DFT results

Within r2SCAN + spin-orbit coupling, p-type carriers in elpasolite cesium sodium yttrium chloride is found to have a maximum power factor divided by relaxation time at room temperature of 25 ×10¹⁰ W/(m K² s), a maximum power factor divided by relaxation time at 600 K of 36 ×10¹⁰ W/(m K² s) and a maximum power factor divided by relaxation time at 900 K of 41 ×10¹⁰ W/(m K² s).